DFT results

[r2SCAN+rVV10] ordered InSe₀.₅S₀.₅ (R3m, #160): formation energy = -0.67 eV per atom
[r²SCAN] hexagonal diamond Si (P6₃/mmc, #194): formation energy = 0.01 eV per atom
[r²SCAN] SrAl₄₇Si₁₆ (I4/mmm, #139): formation energy = 0.17 eV per atom
[r2SCAN+rVV10] BaWS4 (I41/a): formation energy = -1.21 eV per atom
[r2SCAN+rVV10] Cs2LaSb4O12Cl (R-3): formation energy = -2.05 eV per atom
[r²SCAN] Zr₃NbMoMnGe₃ (Pmn2₁, #31): formation energy = -0.67 eV per atom
[HSE] CdBeO₂ (Pna2₁, #33): formation energy = -1.87 eV per atom
[HSE] FeTaO₄ (I4₁md, #109): formation energy = -2.44 eV per atom
[r2SCAN+rVV10] La₄ZnTe₃ (Pm3̄m, #221): formation energy = -1.43 eV per atom
[r²SCAN] Rb3AgMg4(PO4)4·4H2O (P1): formation energy = -2.14 eV per atom
[HSE] CaNdAlO₄ (Pnma, #62): formation energy = -3.28 eV per atom
[r²SCAN] Co₁₁Ga (P3̄m1, #164): formation energy = 0.01 eV per atom
[r2SCANh] FeCr₇N₁₆ (P6̄m2, #187): formation energy = -0.07 eV per atom
[r2SCAN+U] Ti₃O₅ (C2/m, #12): formation energy = -3.19 eV per atom [experiment: formation enthalpy -584 kcal/mol (298 K)]
[r²SCAN] ErAuSn (P6₃mc, #186): formation energy = -0.89 eV per atom
[r2SCAN+rVV10] TlF₃ (Pnma, #62): formation energy = -2.06 eV per atom [experiment: formation enthalpy -573 kJ/mol (orthorhombic)]
[r2SCAN+rVV10] Ge₃Te₂Se (P3̄m1, #164): formation energy = -0.06 eV per atom
[GGA-PBEsol] SrZr₂N₃ (P3̄m1, #164): formation energy = -1.64 eV per atom
[r²SCAN] Sc₆Ta₃C₈ (P3̄1m, #162): formation energy = -0.74 eV per atom
[r2SCAN+rVV10] AgCuAl₂S₄ (I4̄, #82): formation energy = -0.92 eV per atom
[r²SCAN] Ac₂Mo₃O₁₂ (C2/c, #15): formation energy = -2.76 eV per atom
[HSE] Zn12ScZrTi4O7N11 (Pc): formation energy = -1.22 eV per atom
[HSE] Rb4TiO4 (C2/c): formation energy = -2.06 eV per atom
[r²SCAN] K₂SnF₄ (Cc, #9): formation energy = -2.75 eV per atom